BeCdSn₂As₄ [I4̄, #82] / PBEsol / elastic modulus C44: 40.90 GPa / Poisson's ratio (Voigt–Reuss–Hill average): 0.279 / longitudinal sound velocity vl (polycrystalline): 4.298 km s⁻¹ / speed of sound (shear waves, polycrystal): 2.378 km s⁻¹ / θD^el: 270.7 K
MoCuAl₄ [P4/mmm, #123] / vdW-DF3-opt1 / electronic DOS in a window of about ±0.2 eV centered on the Fermi energy: 0.463 states/eV per atom
Ni2In5Au3Ag2 [Imm2] / r2SCAN / crystallographic density Dx: 11.34 g/cc / mean nearest-neighbor separation: 2.802 angstrom / unit-cell edge length a: 4.163 angstrom / lattice parameter b: 4.187 angstrom / c-axis length: 25.17 angstrom / average bond length from Au to its 12 closest atoms: 2.963 angstrom
V₂NiCu [P4/mmm, #123], (110) face, film thickness 8.8 Å / HSE06 / electronic DOS in a window of about ±0.2 eV centered on the Fermi energy: 0.545 states/eV per atom
Ba₂GeBi₅ [I4mm, #107], neutral germanium-on-bismuth antisite (5-fold site), 32-atom supercell, elemental reference states / PBEsol / energy of formation: 0.5 eV
In₄Se₃S [P2/m, #10] / r2SCAN+rVV10 / electron effective mass m*: 0.14 m_e
RhAlCl₆, platinum-for-rhodium substitution in a sheet, 1/4 substitution / HSE06 / electron affinity χ: 4.9 eV
Y₃ZnGa₃Ge₂ [P6̄2m, #189], (101̄0) face, film thickness 12.2 Å / HISS / calculated Eg: 0.0 eV
Mg₂NiS₄ [Cmmm, #65] / HSE06 / calculated Eg: 0.8 eV
CaCu₂Al [R3m, #160], (112̄0) face, film thickness 8.3 Å / HSE12s / electronic DOS in a window of about ±0.2 eV centered on the Fermi energy: 0.513 states/eV per atom
G-phase Ti₆Ni₇Al₁₆, cobalt-for-nickel substitution (site 1 of 2), 1/7 substitution / r2SCAN+rVV10 / energy of substitution: 0.2 eV
Mg3PdAl3Ge2 [P-62m], (10-10) surface, 11.7 Å film / r2SCAN+rVV10 (remark: doubtful: it includes the strain energy of another functional's geometry) / surface energy σ: 1.1 J m⁻²